Calculated properties

With ωB97X-D3(BJ), we obtain for the transition state of the gas-phase oxygen transfer MoCp2 + N2O → MoOCp2 + N2 (singlet reaction channel) (remark: spin-contaminated) an absolute value of the imaginary frequency of 548 cm^-1, a Mo–N bond length for the shorter additional bond between the two reactants of 2.19 angstrom, a bond order (Mayer) of the shorter extra molybdenum–nitrogen bond joining the two reactants of 0.53, a Mo···N separation in the longer of the additional bonds joining the reactants of 2.67 angstrom, a Mayer bond order of the longer additional Mo-N bond between the two reactants of 0.13 and a sum of Hirshfeld charges on the atoms of the first reactant of 0.59 e. With ωB97X-D3(BJ), we obtain for the SiH₂Cl₂ + Al(CH₃)₃ → SiHCl₂CH₃ + AlH(CH₃)₂ ligand-exchange transition state in the gas phase (singlet reaction channel) an absolute value of the imaginary frequency of 144 cm^-1, an additional inter-reactant Si–Al bond distance of 2.60 angstrom, a Mayer bond order (MBO) of the additional Si–Al bond linking the reactants of 0.29 and a sum of Hirshfeld charges on the atoms of the first reactant of -0.11 e. With ωB97X-D3(BJ), we obtain for the Ta(CH₃)₃Cl₂ + AlH₃ → TaH(CH₃)₂Cl₂ + AlH₂(CH₃) ligand-exchange transition state in the gas phase (2-step reaction in the singlet state, step 2) an absolute value of the imaginary frequency of 122 cm^-1, an additional inter-reactant Ta–Al bond distance of 2.90 angstrom, a Mayer bond order (MBO) of the additional Ta–Al bond linking the reactants of 0.32 and a sum of Hirshfeld charges on the atoms of the first reactant of 0.14 e. With ωB97X-D3(BJ), we obtain for the transition state of the gas-phase protolysis Co(tmeda)Cl2 + HI → Co(tmeda)ClI + HCl (quartet path; tmeda: tetramethylethylenediamine) an absolute value of the imaginary frequency of 324 cm^-1, a sum of Hirshfeld charges on the atoms of the first reactant of 0.08 e and a net unpaired spin population on the atoms from the first reactant of 2.94. With ωB97X-D3(BJ), we obtain for the TaF₅ + SiH₂Cl₂ → TaClF₄ + SiH₂ClF ligand-exchange transition state in the gas phase (singlet reaction channel) an absolute value of the imaginary frequency of 175 cm^-1 and a sum of Hirshfeld charges on the atoms of the first reactant of -0.05 e. Calculations on the saddle point for the gas-phase SiCl(CH₃)₃ + HCl → SiCl₂(CH₃)₂ + CH₄ protonolysis reaction (singlet reaction channel) with ωB97X-D3(BJ) yield an absolute value of the imaginary frequency of 424 cm^-1, an additional inter-reactant Si–H bond distance of 1.82 angstrom, a Mayer bond order (MBO) of the additional Si–H bond linking the reactants of 0.16 and a sum of Hirshfeld charges on the atoms of the first reactant of 0.26 e. Calculations on the transition state of the gas-phase abstraction Rh(EtCp)(chd) + H → Rh(cyclo[C(CHCH3)CHCHCHCH])(chd) + H2 (doublet path; chd: 1,3-cyclohexadiene) with ωB97X-D3(BJ) yield an absolute value of the imaginary frequency of 1361 cm^-1, a sum of Hirshfeld charges on the atoms of the first reactant of 0.04 e and a net unpaired spin population on the atoms from the first reactant of 0.51. Calculations on the transition state of the gas-phase protolysis Pt(MeCp)(CH3)3 + HCOOH → Pt(HCOO)(CH3)3 + MeCpH (singlet path; MeCpH: 1-methylcyclopentadiene) with ωB97X-D3(BJ) yield an absolute value of the imaginary frequency of 1544 cm^-1 and a sum of Hirshfeld charges on the atoms of the first reactant of 0.12 e. Calculations on the transition state of the gas-phase oxidative addition Ir(EtCp) + CH4 → IrH(EtCp)(CH3) (S = 1 pathway, step 2 of 2) with ωB97X-D3(BJ) yield an absolute value of the imaginary frequency of 774 cm^-1, a sum of Hirshfeld charges on the atoms of the first reactant of -0.02 e and a net unpaired spin population on the atoms from the first reactant of 1.81. With ωB97X-D3(BJ), we obtain for the transition state for gas-phase oxidative addition of NH₃ to CuI to give CuH(NH₂)I (S = 1 pathway) an absolute value of the imaginary frequency of 1623 cm^-1, a sum of Hirshfeld charges on the atoms of the first reactant of 0.05 e and a net unpaired spin population on the atoms from the first reactant of 1.15. Calculations on the transition state of the gas-phase oxygen transfer RhCl3 + N2O → RhOCl3 + N2 (singlet reaction channel) with ωB97X-D3(BJ) yield an absolute value of the imaginary frequency of 725 cm^-1 and a sum of Hirshfeld charges on the atoms of the first reactant of -0.04 e. With ωB97X-D3(BJ), we obtain for the transition state of the gas-phase reaction NH3 + SiCl(OSiH3)3 → HCl + Si(NH2)(OSiH3)3 (singlet path; second reactant: a molecular model of a chloride; surface modeled: silica) an absolute value of the imaginary frequency of 121 cm^-1 and a sum of Hirshfeld charges on the atoms of the first reactant of 0.40 e. Calculations on the transition state of the gas-phase ligand exchange Ni(tmeda)Cl2 + Si2H6 → NiH(tmeda)Cl + SiH3SiH2Cl (triplet path; tmeda: tetramethylethylenediamine) with ωB97X-D3(BJ) yield an absolute value of the imaginary frequency of 180 cm^-1, an additional inter-reactant Ni–Si bond distance of 2.85 angstrom, a Mayer bond order (MBO) of the additional Ni–Si bond linking the reactants of 0.18, a sum of Hirshfeld charges on the atoms of the first reactant of 0.17 e and a net unpaired spin population on the atoms from the first reactant of 1.89. With ωB97X-D3(BJ), we obtain for the SiBr₄ + SiH₂Cl₂ → SiBr₃Cl + SiH₂BrCl ligand-exchange transition state in the gas phase (singlet reaction channel) an absolute value of the imaginary frequency of 122 cm^-1 and a sum of Hirshfeld charges on the atoms of the first reactant of 0.15 e. With ωB97X-D3(BJ), we obtain for the transition state of the gas-phase abstraction Ir(EtCp)(chd) + OH → Ir(cyclo[CH2CHCHCHCHCH])(EtCp) + H2O (doublet path; chd: 1,3-cyclohexadiene) an absolute value of the imaginary frequency of 1698 cm^-1, an additional inter-reactant Ir–O bond distance of 2.11 angstrom, a Mayer bond order (MBO) of the additional Ir–O bond linking the reactants of 0.49, a sum of Hirshfeld charges on the atoms of the first reactant of 0.10 e and a net unpaired spin population on the atoms from the first reactant of 0.92. Calculations on TS(HfF₄ + SiH₂Cl₂ → Hf(SiHCl₂)F₃ + HF, gas-phase silylation) (singlet reaction channel) with ωB97X-D3(BJ) yield an absolute value of the imaginary frequency of 225 cm^-1, an additional inter-reactant Hf–Cl bond distance of 2.70 angstrom, a Mayer bond order (MBO) of the additional Hf–Cl bond linking the reactants of 0.35 and a sum of Hirshfeld charges on the atoms of the first reactant of -0.14 e. Calculations on the transition state of the gas-phase reaction MoOCl4 + Si(OOH)(OSiH3)3 → MoO(OOSi(OSiH3)3)Cl3 + HCl (singlet path; second reactant: a molecular model of a hydroperoxide; surface modeled: silica) with ωB97X-D3(BJ) yield an absolute value of the imaginary frequency of 795 cm^-1 and a sum of Hirshfeld charges on the atoms of the first reactant of 0.05 e. Calculations on the transition state of the gas-phase reaction CoCp(CO)2 + Si(OH)4 → Co(OSi(OH)3)(CO)2 + CpH (triplet path; second reactant: a molecular model of a silanol, in a model with no Si-H; surface modeled: silica) with ωB97X-D3(BJ) yield an absolute value of the imaginary frequency of 1084 cm^-1, a sum of Hirshfeld charges on the atoms of the first reactant of 0.19 e and a net unpaired spin population on the atoms from the first reactant of 1.96. With ωB97X-D3(BJ), we obtain for the SiH₃N(CH₃)₂ + SiCl₄ → SiH₂ClN(CH₃)₂ + SiHCl₃ ligand-exchange transition state in the gas phase (singlet reaction channel) an absolute value of the imaginary frequency of 140 cm^-1 and a sum of Hirshfeld charges on the atoms of the first reactant of 0.10 e. Calculations on the transition state of the gas-phase reaction WF6 + Si(OH)(NH2)3 → W(OSi(NH2)3)F5 + HF (singlet path; second reactant: a molecular model of a silanol on nitride; surface modeled: silicon nitride) with ωB97X-D3(BJ) yield an absolute value of the imaginary frequency of 391 cm^-1 and a sum of Hirshfeld charges on the atoms of the first reactant of -0.11 e. With ωB97X-D3(BJ), we obtain for the transition state for gas-phase oxidative addition of NH₃ to Rh(CH₂CHCH₂)(CO) to give RhH(CH₂CHCH₂)(NH₂)(CO) (singlet reaction channel) an absolute value of the imaginary frequency of 837 cm^-1 and a sum of Hirshfeld charges on the atoms of the first reactant of 0.15 e. With ωB97X-D3(BJ), we obtain for the transition state of the gas-phase reaction HfCl4 + SiF(OSiH3)3 → HfCl3F + SiCl(OSiH3)3 (singlet path; second reactant: a molecular model of a fluoride; surface modeled: silica) (remark: another of the model's groups binds in the highest saddle, which may lie too low) an absolute value of the imaginary frequency of 94 cm^-1, an additional inter-reactant Hf–O bond distance of 2.28 angstrom, a Mayer bond order (MBO) of the additional Hf–O bond linking the reactants of 0.33 and a sum of Hirshfeld charges on the atoms of the first reactant of -0.04 e. Calculations on the transition state for gas-phase oxidative addition of SiH₂Cl₂ to PtCl₂(CO)₂ to give PtH(SiHCl₂)Cl₂(CO)₂ (singlet reaction channel) with ωB97X-D3(BJ) yield an absolute value of the imaginary frequency of 167 cm^-1 and a sum of Hirshfeld charges on the atoms of the first reactant of 0.02 e. Calculations on the transition state of the gas-phase reaction Hf(CH3O)(MeCp)2(CH3) + cyclo[NHSiH2NHSiH2] → Hf(NHSiH2NHSiH2OCH3)(MeCp)2(CH3) (singlet path, step 2 of 2; second reactant: a molecular model of a silazane ring of two Si; surface modeled: silicon nitride) with ωB97X-D3(BJ) yield an absolute value of the imaginary frequency of 102 cm^-1 and a sum of Hirshfeld charges on the atoms of the first reactant of 0.17 e.